DFT results

vdW-DF2 predicts that LaLuO3 (R-3c) (remark: doubtful: it includes the strain energy of another functional's geometry) has an E_form of -3.77 eV per atom.

PET-MAD-S 1.6 (machine-learned potential) predicts that K2CaNI (P4/mmm) has a V/N of 30.2 Å³/atom.

DFT-r2SCAN gives La2TaNbO8 (P2) an electron effective mass of 2.44 m_e.

optB88-vdW gives C40 VSi2 (P6222) a density of states N(E) averaged over approximately EF ± 0.2 eV of 0.551 states/eV per atom.

DFT-PBE predicts that Pb5Sn2S5Se2 (R3m) (+3% biaxial strain in the (10-10) plane, other dimensions held) has a calculated Eg of 0.46 eV.

MACE-MPA-0 (machine-learned potential) gives AgVS3 (R3c) a lowest optical-branch frequency at the BZ center (negative for an imaginary mode) of 58.64 cm-1.

DFT-PBE gives CaHg5 (F-43m) a V/N of 26.9 Å³/atom.

SevenNet-l3i5+D3(BJ) (machine-learned potential) predicts that Pb2ZrTiO6 (Pmm2) (started as Pmm2) has an E_form of -2.42 eV per atom.

r2SCAN+D4 gives GaP (R-3m) (+1% biaxial strain in the (11-20) plane) a static relative permittivity of 12.3. In the lab, unstrained GaP (zincblende, F-43m) shows a static permittivity of 10.75 (1.6 K, C-O pair spectrum).

DFT-PBE predicts that Cu4SnSb10 (R3m) has a calculated Eg of 0.00 eV.

PBE+U predicts that MnSe (I-4m2) has a Debye temperature from elastic constants of 203.2 K. When MnSe (cubic, Fm-3m) is measured, the Debye temperature is 360 K.

GFN1-xTB (tight binding) gives Ga3AlAs4 (Pmm2) (+2% biaxial strain in the (100) plane) an E(ε) − E(0) of 5.809 meV/atom and an average of the two in-plane principal stresses (tension taken as positive) of 2.018 GPa.

DFT-PBEsol gives GeGa4Te7 (P-3m1) a density of states N(E) averaged over approximately EF ± 0.4 eV of 0.449 states/eV per atom.

PBE+D3(BJ) gives Ge3S4Se2 (P-3m1) a D_calc of 4.576 g cm⁻³, an average nearest-neighbor distance of 2.468 angstrom, an a of 3.469 angstrom, a cell parameter along the c axis of 17.55 angstrom and an average distance from the Ge site to its 6 nearest neighbors of 2.469 angstrom.

DFT-PBE predicts that ZrVSi2 (Pmmm) has a density of states N(E) averaged over approximately EF ± 0.2 eV of 0.737 states/eV per atom and a ⟨vF⟩ of 3.790 10⁵ m/s.

DFT-PBEsol gives Ru2NiAl (Fm-3m) (at 6 GPa) a density of states N(E) averaged over approximately EF ± 0.2 eV of 1.098 states/eV per atom and a ⟨vF⟩ of 2.838 10⁵ m/s.